At the DFT (LDA) level, orthorhombic Ce₂SnS₅ [Pbam, orthorhombic] (-0.5% isotropic strain within the (100) plane) (remark: doubtful) shows a near-Fermi-level density of states (DOS, window half-width ≈ 0.4 eV) of 1.202 states/eV per atom and a near-EF spin polarization of 62.57 %.